## AlPO4 (P21)
DFT-LDA results
energy relative to the P6422 structure: -6.63 meV/atom

## VSi2 (Fm-3m)
rSCAN results
remark: doubtful: it includes the strain energy of another functional's geometry
energy relative to the P6422 structure: 595.2 meV/atom